Calculated properties

CsCaCo₂Cl₈ in P1̄, no. 2 / r²SCAN+U+rVV10 / calculated least direct gap 0.13 eV
TlCuFeSe₂ in I4̄m2, no. 119 / r²SCAN / calculated least direct gap 0.46 eV / calculated band gap with spin-orbit coupling 0.06 eV
ScPaTi₂O₈ in I4̄, no. 82 / r²SCAN / calculated least direct gap 3.31 eV / calculated band gap with spin-orbit coupling 3.05 eV
Rb₃V(PO₄)₂ in P3̄m1, no. 164 / r²SCAN+U / calculated least direct gap 1.63 eV